formula; symmetry; theory; result
tetragonal TaVSi2As2; No. 99; WC; density of electronic states g(E) within roughly 0.2 eV on either side of the Fermi level 0.268 states/eV per atom
hexagonal Hf3ZrNb2N6; No. 187; rVV10; formation energy from the elements -1.5 eV per atom
TiCuAl; Imma; GGA-PBEsol; formation energy from the elements -0.3 eV per atom
trigonal Y3Sc2AlN6; No. 156; GGA-PBEsol; "second-order elastic constant C44 128.1 GPa; Hill-averaged Poisson ratio 0.238; polycrystalline longitudinal elastic wave velocity v_l 8.161 km s⁻¹; transverse elastic wave velocity in the polycrystal 4.787 km s⁻¹; Debye temperature Θ_D from the average sound velocity 685.5 K"